trigonal Hf₂TiCr₃C₂ (P3m1)
functional: LDA
remark: doubtful: it includes the strain energy of another functional's geometry
E_form: -0.10 eV atom⁻¹

ilmenite-type zinc metastannate, -3% strain along the [0001] axis, no transverse cell relaxation
functional: PBEsol+D3
me*: 0.19 m_0

MnNi7 (Fm-3m), at 16 GPa
functional: PBEsol
DOS within ~0.2 eV of EF: 1.277 states/eV per atom
spin polarization P close to the Fermi level: -44.32 %
largest atomic spin magnetic moment: 2.971 μ_B

hexagonal Cr₂FeN (P6₃/mmc)
functional: PET-OMat-S (machine-learned potential)
modulus of rigidity (Hill average): 46.23 GPa
E_VRH: 129.5 GPa
single-crystal elastic constant C11: 262.1 GPa
single-crystal elastic constant C12: 180.7 GPa
single-crystal elastic constant C13: 179.2 GPa
single-crystal elastic constant C33: 384.1 GPa

hexagonal SrPtAu₄ (P-6m2), at the lattice parameters of SrPtCu₄
functional: PBEsol+SOC
DOS within ~0.2 eV of EF: 0.196 states/eV per atom

cubic W₃Ir (Pm-3n)
functional: r²SCAN
theoretical density: 19.79 g/cm3
mean nearest-neighbor separation: 2.573 Å
unit-cell parameter a: 4.998 Å
mean bond length between the W site and its 14 nearest neighbours: 2.904 Å

tetragonal RuCo₂NiAl₄ (P4/mmm)
functional: PBEsol
magnetic moment: 0.00 Bohr magnetons per atom

monoclinic C₇H₅P (Pc)
functional: PET-OMAD-S+D3(BJ) (machine-learned potential)
remark: doubtful: it relaxed to a cell whose proportions differ from the given one's by over 8%
cell volume per atom: 11.2 Å³/atom

cubic As₄PbS₈ (F-43m), pressure: 4.5 GPa
functional: PBEsol+D3
spectral reflectance at 589 nm: 40.78 %
index of refraction n for 589 nm light: 4.428
k at 589 nm: 0.665
index of refraction n for 193 nm light: 1.243
k at 193 nm: 2.276

monoclinic Ca₃Ga₄Si₂ (C2/m), -2% axial strain in the [100] direction
functional: r²SCAN
unit-cell parameter a: 11.17 Å
lattice constant b: 4.159 Å
lattice parameter c: 8.463 Å
theoretical density: 3.878 g/cm3
mean nearest-neighbor separation: 2.644 Å
shortest Ga–neighbor distance in the first coordination shell: 2.388 Å

monoclinic Ba₅BiPO₂ (Cm)
functional: mBEEF
E_form: -1.85 eV atom⁻¹

orthorhombic TaMoCo₃Al₃ (Pmm2)
functional: r²SCAN
theoretical density: 8.143 g/cm3
mean nearest-neighbor separation: 2.509 Å
unit-cell parameter a: 2.899 Å
lattice constant b: 4.358 Å
lattice parameter c: 8.631 Å
mean bond length between the Ta site and its 14 nearest neighbours: 2.793 Å